DFT results

## CaBiSe2F (P4/nmm)
SevenNet-l3i5 (machine-learned potential) results
volume: 24.4 Å^3/atom

## Nb5W4Co (P4/mmm)
GAM results
remark: not the ground state; doubtful
density of states within about 0.2 eV of the Fermi energy: 0.823 states/eV per atom